Computed values

HCN (Imm2)
functional: rev-vdW-DF2
volume: 13 Å³/atom

tetragonal Mg4ScO4N (No. 139)
functional: G0W0@r2SCAN
smallest direct energy gap from single-shot GW with r²SCAN orbitals and eigenvalues: 2.70 eV
ΔEg (direct minus fundamental, G0W0 from r²SCAN): 0.00 eV